GaN(0001) with an overlayer of Al2O3, Al atom (bonded to 4 O at 1.73 to 1.82 Å; 3.2 Å from the defect's centre; 1.6 Å into the amorphous Al2O3 from the interface at the Ga face (0001) of GaN) at an O vacancy with added H (charge +3; 2.7 Å into the amorphous Al2O3 from the interface at the Ga face (0001) of GaN) in a stack | HSE06 (remark: one small model of the interface; the glass has partly ordered; includes a wider rearrangement of the stack; atoms move off their sites; the passivant doesn't stay bonded at the defect) | ground-state IAO charge of Al: 1.32 e